Calculated properties

the aqueous reaction H2O2 + Ge(OH)2(GeH3)(OGeH3) → Ge(OH)2(OOH)(GeH3) + GeH3(OH), undissociated molecules at 1 mol/L in pure water, no explicit solvent | LC-ωPBE-D3(BJ)/SMD//B3LYP-D4 (remark: checked against only a few measurements) | ΔG at 25 °C 13.5 kJ/mol
the aqueous reaction H3PO4 + Sn(OH)3(NHSnF3) → SnF3(OP(O)(OH)2) + Sn(OH)3(NH2), undissociated molecules at 1 mol/L in pure water, no explicit solvent | DLPNO-CCSD(T)/CBS//B3LYP-D4 plus ωB97M-V/SMD solvation (remark: checked against only a few measurements) | ΔG at 25 °C 13.2 kJ/mol
the aqueous reaction Br2 + Cd(OH)(TeH)(H2O)2 → TeHBr + CdBr(OH)(H2O)2, undissociated molecules at 1 mol/L in pure water, no explicit solvent | DLPNO-CCSD(T)/CBS//B3LYP-D4 plus ωB97M-V/SMD solvation (remark: checked against only a few measurements) | ΔG at 25 °C -151.0 kJ/mol
formation of Sn(OH)3(NH2) and SnF3(OH) from H2O and Sn(OH)3(NHSnF3) in aqueous solution, non-ionized species at 1 mol·L⁻¹ in pure water, solvent not modeled explicitly | DLPNO-CCSD(T)/CBS//B3LYP-D4 plus ωB97M-V/SMD solvation (remark: checked against only a few measurements) | ΔG at 25 °C -4.6 kJ/mol
reaction H3PO4 + Sn(OH)3(OSiF3) → SiF3(OP(O)(OH)2) + Sn(OH)4 in aqueous solution, non-ionized species at 1 mol·L⁻¹ in pure water, solvent not modeled explicitly | ωB97M-V/C-PCM//B3LYP-D4 (remark: checked against only a few measurements) | ΔG at 25 °C 25.1 kJ/mol
the aqueous reaction SiF(OH)2(CH3) + S(O)2(OH)(OOH) → SiF(OH)2(OCH3) + H2SO4, undissociated molecules at 1 mol/L in pure water, no explicit solvent | ωB97M-V/SMD//B3LYP-D4 (remark: checked against only a few measurements) | ΔG at 25 °C -342.8 kJ/mol | electronic energy difference ΔEel (products minus reactants) -350.6 kJ/mol
formation of P(O)(OH)2(OGeH2OH) and SeH(GeH3) from H3PO4 and Se(GeH3)(GeH2OH) in aqueous solution, non-ionized species at 1 mol·L⁻¹ in pure water, solvent not modeled explicitly | r2SCAN-D4/SMD//B3LYP-D4 (remark: checked against only a few measurements) | ΔG at 25 °C 12.1 kJ/mol
aqueous reaction C2H12O4Si4 (SMILES C[Si]1(C)O[SiH2]O[SiH2]O[SiH2]O1) + H2O → Si(OH)(CH3)2(OSiH2OSiH2OSiH2OH), non-ionized species at 1 mol·L⁻¹ in pure water, solvent not modeled explicitly | PBE0-D3(BJ)/SMD//B3LYP-D4 (remark: checked against only a few measurements) | ΔG at 25 °C 25.8 kJ/mol